DFT results

vapor-phase conversion of Al(CH₃)₂Cl and AlH(CH₃)₂ into AlH(CH₃)Cl and Al(CH₃)₃ by exchange of ligands / collision-limit rate theory on r²SCAN-D4//ωB97X-D3(BJ) (remark: not checked against measurements; no saddle was found, and the real rate may be far lower; the pair may be trapped as a complex) / log10 of an upper bound on the rate constant in cm³ molecule⁻¹ s⁻¹ (100 °C, high-pressure limit) -10.4 / log10 of an upper bound on the rate constant in cm³ molecule⁻¹ s⁻¹ (200 °C, high-pressure limit) -10.3 / log10 of an upper bound on the rate constant in cm³ molecule⁻¹ s⁻¹ (300 °C, high-pressure limit) -10.1 / log10 of an upper bound on the rate constant in cm³ molecule⁻¹ s⁻¹ (400 °C, high-pressure limit) -10.1
gas-phase reaction HfI4 + Si(O)(OSiH3)2 → Hf(OSiI(OSiH3)2)I3, second reactant: a molecular model of a silanone, which is an Si=O; surface modeled: silica / collision theory for hard spheres 5 Å across (remark: not checked against measurements; no saddle was found, and the real rate may be far lower) / log10 of an upper bound on the rate constant in cm³ molecule⁻¹ s⁻¹ (100 °C, high-pressure limit) -9.7 / log10 of an upper bound on the rate constant in cm³ molecule⁻¹ s⁻¹ (200 °C, high-pressure limit) -9.6 / log10 of an upper bound on the rate constant in cm³ molecule⁻¹ s⁻¹ (300 °C, high-pressure limit) -9.6 / log10 of an upper bound on the rate constant in cm³ molecule⁻¹ s⁻¹ (400 °C, high-pressure limit) -9.6
vapor-phase conversion of RhCl(CO)₂ into RhH(SiHCl₂)Cl(CO)₂ via SiH₂Cl₂ oxidative addition / collision-limit rate theory on r²SCAN-D4//ωB97X-D3(BJ) (remark: the same calculation in ωB97M-V missed its lab check on rates; no saddle was found, and the real rate may be far lower; may be far slower at low pressure) / log10 of an upper bound on the rate constant in cm³ molecule⁻¹ s⁻¹ (100 °C, high-pressure limit) -9.6 / log10 of an upper bound on the rate constant in cm³ molecule⁻¹ s⁻¹ (200 °C, high-pressure limit) -9.5 / log10 of an upper bound on the rate constant in cm³ molecule⁻¹ s⁻¹ (300 °C, high-pressure limit) -9.5 / log10 of an upper bound on the rate constant in cm³ molecule⁻¹ s⁻¹ (400 °C, high-pressure limit) -9.5
gas-phase oxidative addition CoCp(CO) + SiH2Cl2 → Co(SiH2Cl)CpCl(CO) / collision-limit rate theory on r²SCAN-D4//ωB97X-D3(BJ) (remark: the same calculation in ωB97M-V missed its lab check on rates; no saddle was found, and the real rate may be far lower; needs a change of spin, so may be far slower; may be far slower at low pressure) / log10 of an upper bound on the rate constant in cm³ molecule⁻¹ s⁻¹ (100 °C, singlet path, high-pressure limit) -9.5 / log10 of an upper bound on the rate constant in cm³ molecule⁻¹ s⁻¹ (200 °C, singlet path, high-pressure limit) -9.5 / log10 of an upper bound on the rate constant in cm³ molecule⁻¹ s⁻¹ (300 °C, singlet path, high-pressure limit) -9.6 / log10 of an upper bound on the rate constant in cm³ molecule⁻¹ s⁻¹ (400 °C, singlet path, high-pressure limit) -10.0
vapor-phase conversion of MoBr₄ and AlCl₃ into MoBr₃Cl and AlBrCl₂ by exchange of ligands / collision-limit rate theory on PW6B95-D3(BJ)//ωB97X-D3(BJ) (remark: not checked against measurements; no saddle was found, and the real rate may be far lower) / log10 of an upper bound on the rate constant in cm³ molecule⁻¹ s⁻¹ (100 °C, high-pressure limit) -10.0 / log10 of an upper bound on the rate constant in cm³ molecule⁻¹ s⁻¹ (200 °C, high-pressure limit) -9.8 / log10 of an upper bound on the rate constant in cm³ molecule⁻¹ s⁻¹ (300 °C, high-pressure limit) -9.7 / log10 of an upper bound on the rate constant in cm³ molecule⁻¹ s⁻¹ (400 °C, high-pressure limit) -9.6
gas-phase reaction of RhCl(CO)₂ with (CH₃)₃CNH₂ to form Rh((CH₃)₃CNH)(CO)₂ by proton transfer and HCl elimination / collision-limit rate theory on CCSD(T)//ωB97X-D3(BJ) (remark: the same calculation in ωB97M-V missed its lab check on rates; no saddle was found, and the real rate may be far lower; the pair may be trapped as a complex) / log10 of an upper bound on the rate constant in cm³ molecule⁻¹ s⁻¹ (100 °C, high-pressure limit) -18.5 / log10 of an upper bound on the rate constant in cm³ molecule⁻¹ s⁻¹ (200 °C, high-pressure limit) -17.0 / log10 of an upper bound on the rate constant in cm³ molecule⁻¹ s⁻¹ (300 °C, high-pressure limit) -16.0 / log10 of an upper bound on the rate constant in cm³ molecule⁻¹ s⁻¹ (400 °C, high-pressure limit) -15.2
reaction of CuI with CH₃OH to form Cu(CH₃O) and HI in the gas phase / collision-limit rate theory on PBE0-D3(BJ)//ωB97X-D3(BJ) (remark: the same calculation in ωB97M-V missed its lab check on rates; no saddle was found, and the real rate may be far lower) / log10 of an upper bound on the rate constant in cm³ molecule⁻¹ s⁻¹ (100 °C, high-pressure limit) -34.2 / log10 of an upper bound on the rate constant in cm³ molecule⁻¹ s⁻¹ (200 °C, high-pressure limit) -29.0 / log10 of an upper bound on the rate constant in cm³ molecule⁻¹ s⁻¹ (300 °C, high-pressure limit) -25.5 / log10 of an upper bound on the rate constant in cm³ molecule⁻¹ s⁻¹ (400 °C, high-pressure limit) -23.1
reaction of Al(CH₃)₂Cl with CH₃OH to form Al(CH₃O)(CH₃)₂ and HCl in the gas phase / collision-limit rate theory on PW6B95-D3(BJ)//ωB97X-D3(BJ) (remark: the same calculation in ωB97M-V missed its lab check on rates; no saddle was found, and the real rate may be far lower) / log10 of an upper bound on the rate constant in cm³ molecule⁻¹ s⁻¹ (100 °C, high-pressure limit) -14.4 / log10 of an upper bound on the rate constant in cm³ molecule⁻¹ s⁻¹ (200 °C, high-pressure limit) -13.5 / log10 of an upper bound on the rate constant in cm³ molecule⁻¹ s⁻¹ (300 °C, high-pressure limit) -12.9 / log10 of an upper bound on the rate constant in cm³ molecule⁻¹ s⁻¹ (400 °C, high-pressure limit) -12.4
vapor-phase conversion of Al(CH₃)₂Cl and Zn(C₂H₅)₂ into Al(C₂H₅)(CH₃)₂ and Zn(C₂H₅)Cl by exchange of ligands / collision-limit rate theory on r²SCAN-D4//ωB97X-D3(BJ) (remark: not checked against measurements; no saddle was found, and the real rate may be far lower) / log10 of an upper bound on the rate constant in cm³ molecule⁻¹ s⁻¹ (100 °C, high-pressure limit) -11.4 / log10 of an upper bound on the rate constant in cm³ molecule⁻¹ s⁻¹ (200 °C, high-pressure limit) -11.0 / log10 of an upper bound on the rate constant in cm³ molecule⁻¹ s⁻¹ (300 °C, high-pressure limit) -10.7 / log10 of an upper bound on the rate constant in cm³ molecule⁻¹ s⁻¹ (400 °C, high-pressure limit) -10.5
vapor-phase conversion of TaBr₅ and AlCl₃ into TaBr₄Cl and AlBrCl₂ by exchange of ligands / collision-limit rate theory on r²SCAN-D4//ωB97X-D3(BJ) (remark: not checked against measurements; no saddle was found, and the real rate may be far lower) / log10 of an upper bound on the rate constant in cm³ molecule⁻¹ s⁻¹ (100 °C, high-pressure limit) -9.7 / log10 of an upper bound on the rate constant in cm³ molecule⁻¹ s⁻¹ (200 °C, high-pressure limit) -9.7 / log10 of an upper bound on the rate constant in cm³ molecule⁻¹ s⁻¹ (300 °C, high-pressure limit) -9.6 / log10 of an upper bound on the rate constant in cm³ molecule⁻¹ s⁻¹ (400 °C, high-pressure limit) -9.6
reaction of GaF₃ with CH₃OH to form Ga(CH₃O)F₂ and HF in the gas phase / collision-limit rate theory on r²SCAN-D4//ωB97X-D3(BJ) (remark: the same calculation in ωB97M-V missed its lab check on rates; no saddle was found, and the real rate may be far lower; the pair may be trapped as a complex) / log10 of an upper bound on the rate constant in cm³ molecule⁻¹ s⁻¹ (100 °C, high-pressure limit) -11.9 / log10 of an upper bound on the rate constant in cm³ molecule⁻¹ s⁻¹ (200 °C, high-pressure limit) -11.4 / log10 of an upper bound on the rate constant in cm³ molecule⁻¹ s⁻¹ (300 °C, high-pressure limit) -11.0 / log10 of an upper bound on the rate constant in cm³ molecule⁻¹ s⁻¹ (400 °C, high-pressure limit) -10.7
the gas-phase ligand exchange MoI4 + Al(CH3)2Cl → MoClI3 + Al(CH3)2I / collision-limit rate theory on PBE0-D3(BJ)//ωB97X-D3(BJ) (remark: not checked against measurements; no saddle was found, and the real rate may be far lower) / log10 of an upper bound on the rate constant in cm³ molecule⁻¹ s⁻¹ (100 °C, high-pressure limit) -11.7 / log10 of an upper bound on the rate constant in cm³ molecule⁻¹ s⁻¹ (200 °C, high-pressure limit) -11.0 / log10 of an upper bound on the rate constant in cm³ molecule⁻¹ s⁻¹ (300 °C, high-pressure limit) -10.6 / log10 of an upper bound on the rate constant in cm³ molecule⁻¹ s⁻¹ (400 °C, high-pressure limit) -10.3
vapor-phase conversion of InF₃ and Al(C₂H₅)₃ into In(C₂H₅)F₂ and Al(C₂H₅)₂F by exchange of ligands / collision theory for hard spheres 5 Å across (remark: not checked against measurements; no saddle was found, and the real rate may be far lower; the pair may be trapped as a complex) / log10 of an upper bound on the rate constant in cm³ molecule⁻¹ s⁻¹ (100 °C, high-pressure limit) -9.6 / log10 of an upper bound on the rate constant in cm³ molecule⁻¹ s⁻¹ (200 °C, high-pressure limit) -9.5 / log10 of an upper bound on the rate constant in cm³ molecule⁻¹ s⁻¹ (300 °C, high-pressure limit) -9.5 / log10 of an upper bound on the rate constant in cm³ molecule⁻¹ s⁻¹ (400 °C, high-pressure limit) -9.4
gas-phase ligand exchange Al(CH3CH(CH3)O)(CH3)2 + SiH3N(CH3)2 → Al(N(CH3)2)(CH3)2 + SiH3OCH(CH3)2 / collision-limit rate theory on PW6B95-D3(BJ)//ωB97X-D3(BJ) (remark: not checked against measurements; no saddle was found, and the real rate may be far lower) / log10 of an upper bound on the rate constant in cm³ molecule⁻¹ s⁻¹ (100 °C, high-pressure limit) -11.1 / log10 of an upper bound on the rate constant in cm³ molecule⁻¹ s⁻¹ (200 °C, high-pressure limit) -10.8 / log10 of an upper bound on the rate constant in cm³ molecule⁻¹ s⁻¹ (300 °C, high-pressure limit) -10.7 / log10 of an upper bound on the rate constant in cm³ molecule⁻¹ s⁻¹ (400 °C, high-pressure limit) -10.5
the gas-phase insertion HfI4 + SiCl2 → Hf(SiCl2I)I3 / collision-limit rate theory on ωB97M-V//ωB97X-D3(BJ) (remark: this method missed its lab check on rates; no saddle was found, and the real rate may be far lower; may be far slower at low pressure; the bond is only partly broken in the product) / log10 of an upper bound on the rate constant in cm³ molecule⁻¹ s⁻¹ (100 °C, high-pressure limit) -9.6 / log10 of an upper bound on the rate constant in cm³ molecule⁻¹ s⁻¹ (200 °C, high-pressure limit) -9.7 / log10 of an upper bound on the rate constant in cm³ molecule⁻¹ s⁻¹ (300 °C, high-pressure limit) -10.2 / log10 of an upper bound on the rate constant in cm³ molecule⁻¹ s⁻¹ (400 °C, high-pressure limit) -10.7
gas-phase reaction HfCl4 + SiH(OSiH3)3 → Hf(Si(OSiH3)3)Cl3 + HCl, second reactant: a molecular model of a hydride; surface modeled: silica / collision-limit rate theory on PBE0-D3(BJ)//ωB97X-D3(BJ) (remark: not checked against measurements; no saddle was found, and the real rate may be far lower; the new group bends back onto the metal, which a surface may not allow; one step's saddle wasn't found in DFT) / log10 of an upper bound on the rate constant in cm³ molecule⁻¹ s⁻¹ (100 °C, high-pressure limit) -39.2 / log10 of an upper bound on the rate constant in cm³ molecule⁻¹ s⁻¹ (200 °C, high-pressure limit) -33.1 / log10 of an upper bound on the rate constant in cm³ molecule⁻¹ s⁻¹ (300 °C, high-pressure limit) -29.1 / log10 of an upper bound on the rate constant in cm³ molecule⁻¹ s⁻¹ (400 °C, high-pressure limit) -26.3
vapor-phase conversion of MoO₂I₂ and AlCl₃ into MoO₂ClI and AlCl₂I by exchange of ligands / collision-limit rate theory on ωB97M-V//ωB97X-D3(BJ) (remark: not checked against measurements; no saddle was found, and the real rate may be far lower) / log10 of an upper bound on the rate constant in cm³ molecule⁻¹ s⁻¹ (100 °C, high-pressure limit) -10.5 / log10 of an upper bound on the rate constant in cm³ molecule⁻¹ s⁻¹ (200 °C, high-pressure limit) -10.2 / log10 of an upper bound on the rate constant in cm³ molecule⁻¹ s⁻¹ (300 °C, high-pressure limit) -10.0 / log10 of an upper bound on the rate constant in cm³ molecule⁻¹ s⁻¹ (400 °C, high-pressure limit) -9.9
reaction of ScCl₃ with CH₃OH to form Sc(CH₃O)Cl₂ and HCl in the gas phase / collision-limit rate theory on r²SCAN-D4//ωB97X-D3(BJ) (remark: the same calculation in ωB97M-V missed its lab check on rates; no saddle was found, and the real rate may be far lower; the pair may be trapped as a complex) / log10 of an upper bound on the rate constant in cm³ molecule⁻¹ s⁻¹ (100 °C, high-pressure limit) -10.5 / log10 of an upper bound on the rate constant in cm³ molecule⁻¹ s⁻¹ (200 °C, high-pressure limit) -10.2 / log10 of an upper bound on the rate constant in cm³ molecule⁻¹ s⁻¹ (300 °C, high-pressure limit) -10.0 / log10 of an upper bound on the rate constant in cm³ molecule⁻¹ s⁻¹ (400 °C, high-pressure limit) -9.9
gas-phase ligand exchange Ni(CH2CHCH2)Cp + Al(CH3)2Cl → NiCpCl + Al(CH2CHCH2)(CH3)2 / collision-limit rate theory on PW6B95-D3(BJ)//ωB97X-D3(BJ) (remark: not checked against measurements; no saddle was found, and the real rate may be far lower; one step's saddle wasn't found in DFT; needs a change of spin, so may be far slower) / log10 of an upper bound on the rate constant in cm³ molecule⁻¹ s⁻¹ (100 °C, triplet path, high-pressure limit) -19.6 / log10 of an upper bound on the rate constant in cm³ molecule⁻¹ s⁻¹ (200 °C, triplet path, high-pressure limit) -17.2 / log10 of an upper bound on the rate constant in cm³ molecule⁻¹ s⁻¹ (300 °C, triplet path, high-pressure limit) -15.7 / log10 of an upper bound on the rate constant in cm³ molecule⁻¹ s⁻¹ (400 °C, triplet path, high-pressure limit) -14.6
gas-phase insertion Ti(N(CH3)2)2Cl2 + SiH2 → Ti(N(CH3)2)2(SiH2Cl)Cl / collision theory for hard spheres 5 Å across (remark: not checked against measurements; no saddle was found, and the real rate may be far lower; may be far slower at low pressure) / log10 of an upper bound on the rate constant in cm³ molecule⁻¹ s⁻¹ (100 °C, high-pressure limit) -9.4 / log10 of an upper bound on the rate constant in cm³ molecule⁻¹ s⁻¹ (200 °C, high-pressure limit) -9.3 / log10 of an upper bound on the rate constant in cm³ molecule⁻¹ s⁻¹ (300 °C, high-pressure limit) -9.3 / log10 of an upper bound on the rate constant in cm³ molecule⁻¹ s⁻¹ (400 °C, high-pressure limit) -9.2
gas-phase reaction Ru(C2H5)Cp(CO)2 + Si(O)(OSiH3)3 → Ru(CH3CH)Cp(CO)2 + Si(OH)(OSiH3)3, second reactant: a molecular model of a non-bridging oxygen, which is an Si-O radical; surface modeled: silica / collision theory for hard spheres 5 Å across (remark: not checked against measurements; no saddle was found, and the real rate may be far lower; one step's saddle wasn't found in DFT) / log10 of an upper bound on the rate constant in cm³ molecule⁻¹ s⁻¹ (100 °C, high-pressure limit) -9.7 / log10 of an upper bound on the rate constant in cm³ molecule⁻¹ s⁻¹ (200 °C, high-pressure limit) -9.6 / log10 of an upper bound on the rate constant in cm³ molecule⁻¹ s⁻¹ (300 °C, high-pressure limit) -9.6 / log10 of an upper bound on the rate constant in cm³ molecule⁻¹ s⁻¹ (400 °C, high-pressure limit) -9.5
vapor-phase conversion of HfCl₄ and BH₃ into HfHCl₃ and BH₂Cl by exchange of ligands / collision-limit rate theory on PBE0-D3(BJ)//ωB97X-D3(BJ) (remark: not checked against measurements; no saddle was found, and the real rate may be far lower) / log10 of an upper bound on the rate constant in cm³ molecule⁻¹ s⁻¹ (100 °C, high-pressure limit) -21.5 / log10 of an upper bound on the rate constant in cm³ molecule⁻¹ s⁻¹ (200 °C, high-pressure limit) -18.6 / log10 of an upper bound on the rate constant in cm³ molecule⁻¹ s⁻¹ (300 °C, high-pressure limit) -16.7 / log10 of an upper bound on the rate constant in cm³ molecule⁻¹ s⁻¹ (400 °C, high-pressure limit) -15.3
gas-phase reaction HCl + Si(O)(OSiH3)2 → SiCl(OH)(OSiH3)2, second reactant: a molecular model of a silanone, which is an Si=O; surface modeled: silica / collision theory for hard spheres 5 Å across (remark: not checked against measurements; no saddle was found, and the real rate may be far lower) / log10 of an upper bound on the rate constant in cm³ molecule⁻¹ s⁻¹ (100 °C, high-pressure limit) -9.4 / log10 of an upper bound on the rate constant in cm³ molecule⁻¹ s⁻¹ (200 °C, high-pressure limit) -9.3 / log10 of an upper bound on the rate constant in cm³ molecule⁻¹ s⁻¹ (300 °C, high-pressure limit) -9.3 / log10 of an upper bound on the rate constant in cm³ molecule⁻¹ s⁻¹ (400 °C, high-pressure limit) -9.3
the gas-phase ligand exchange TaBr5 + BH3 → TaHBr4 + BH2Br / collision-limit rate theory on PW6B95-D3(BJ)//ωB97X-D3(BJ) (remark: not checked against measurements; no saddle was found, and the real rate may be far lower) / log10 of an upper bound on the rate constant in cm³ molecule⁻¹ s⁻¹ (100 °C, high-pressure limit) -11.9 / log10 of an upper bound on the rate constant in cm³ molecule⁻¹ s⁻¹ (200 °C, high-pressure limit) -11.1 / log10 of an upper bound on the rate constant in cm³ molecule⁻¹ s⁻¹ (300 °C, high-pressure limit) -10.5 / log10 of an upper bound on the rate constant in cm³ molecule⁻¹ s⁻¹ (400 °C, high-pressure limit) -10.1